formula & symmetry & case & functional & total energy per atom referenced to zero strain [meV per atom] & avg. in-plane stress (+ = tension) [GPa] \\
\hline
TiNbGe₄ & F222 & -4.5% biaxial strain in the (001) plane, other dimensions held & CHGNet 0.3.0 (machine-learned potential) & 73.29 & -16.93 \\
Zr₃Mo₃Bi₂ & R32 & -1% biaxial strain in the (0001) plane & GGA-PBE & 2.268 & -1.859 \\